Computed values

According to HSE06 hybrid DFT, the Zn<sub>3</sub>RhCa<sub>2</sub> (10-10) surface in P6<sub>3</sub>/mmc, No. 194 (4.6 Å thick film) has a WF of 2.47 eV. At the HSE06 hybrid DFT level, the half-Heusler BiNiZr (110) surface (11.0 Å thick film) shows a WF of 4.08 eV. According to DFT-LDA, the point defect Br<sub>Te</sub> (site 1 of 6) in a sheet of BiSc<sub>2</sub>SbTe<sub>6</sub> (substitution level 1/12) (remark: doubtful) has a WF of 4.75 eV. According to HSE06 hybrid DFT, the Pt<sub>2</sub>Ta (110) surface in I4/mmm, No. 139 (9.5 Å thick film) has a WF of 5.01 eV. At the r2SCAN meta-GGA level, the MoW<sub>2</sub>Ta (010) surface in Imm2, No. 44 (4.5 Å thick film) shows a WF of 4.56 eV. According to r2SCAN meta-GGA, the Ag<sub>3</sub>Pt (311) surface in Pm-3m, No. 221 (4.8 Å thick film) has a WF of 4.42 eV. According to vdW-DF2, the NaRb<sub>2</sub>P (10-10) surface in P6<sub>3</sub>/mmc, No. 194 (18.2 Å thick film) has a WF of 2.73 eV. According to N12, the (100) surface of La2Rh2In3 in C2/m (4.7 Å film) has a WF of 2.33 eV. At the HSE06 hybrid DFT level, a (100) slab of Ru<sub>5</sub>Nb<sub>3</sub>Ti<sub>2</sub> (t<sub>film</sub> ≈ 13 Å, surface ∥ parent {211}_cubic, outermost Ru → Co) shows a WF of 4.03 eV. According to r2SCAN meta-GGA, the SnPtMg<sub>2</sub> (0001) surface in P6<sub>3</sub>/mmc, No. 194 (8.4 Å thick film) has a WF of 2.60 eV. According to HSE06 hybrid DFT, the Pt<sub>2</sub>V<sub>3</sub>Nb<sub>3</sub> (10-10) surface in R32, No. 155 (4.0 Å thick film) has a WF of 3.80 eV. At the r2SCAN meta-GGA level, the CuMgP (10-10) surface in P6<sub>3</sub>mc, No. 186 (13.7 Å thick film) shows a WF of 4.53 eV. At the GGA-PBEsol level, the Ni<sub>4</sub>LaCaGe<sub>2</sub> (11-20) surface in P-6m2, No. 187 (4.1 Å thick film) shows a WF of 3.73 eV. According to r2SCAN meta-GGA, the Ni<sub>5</sub>PdFe<sub>6</sub> (010) surface in Cmmm, No. 65 (5.3 Å thick film) has a WF of 4.66 eV. At the rVV10 level, a 2D slab of InSb<sub>2</sub>Se in R3m, No. 160 (2 monolayers) (remark: doubtful) shows a WF of 5.37 eV. According to GGA-PBEsol, a (110) slab of Zn<sub>2</sub>AuTi (approx. thickness 9 Å, Ag instead of the outermost Zn) has a WF of 4.57 eV. According to r2SCAN meta-GGA, the Zn<sub>2</sub>Pt<sub>3</sub>Ti<sub>2</sub> (10-11) surface in R-3m, No. 166 (11.2 Å thick film) has a WF of 3.30 eV. At the GGA-PBEsol level, the Bi<sub>4</sub>Y<sub>5</sub>S (001) surface in I4/m, No. 87 (6.1 Å thick film) shows a WF of 3.81 eV. At the N12 level, the AlCu<sub>2</sub>Ni (11-20) surface in R3m, No. 160 (7.9 Å thick film) shows a WF of 3.95 eV. According to r2SCAN meta-GGA, a (100) slab of Al<sub>4</sub>Cu<sub>2</sub>Co (≈12-Å-thick layer with the outermost Al substituted by In, indices in the ordered crystal's lattice basis) has a WF of 4.01 eV. At the r2SCAN meta-GGA level, the Sn<sub>3</sub>Au<sub>3</sub>CuIn<sub>2</sub> (11-20) surface in P3m1, No. 156 (6.9 Å thick film) shows a WF of 4.37 eV. According to GGA-PBEsol, the (10-10) surface of Nb2CoNi3 in P63/mmc (4.1 Å film) has a WF of 4.36 eV. According to HSE06 hybrid DFT, the MoTa<sub>4</sub> (10-11) surface in R-3m, No. 166 (11.5 Å thick film) has a WF of 3.60 eV. According to r2SCAN+SOC, the NbTaSc<sub>2</sub>Ge<sub>2</sub> (001) surface in P-4m2, No. 115 (7.4 Å thick film) has a WF of 2.46 eV.